Calculated properties

At the DFT (r2SCAN) level, BeGeCTe (I212121, orthorhombic) (ε_[100] = -0.8%, uniaxial) (remark: doubtful) shows a DOS within ~0.2 eV of E_F of 0.089 states/eV per atom.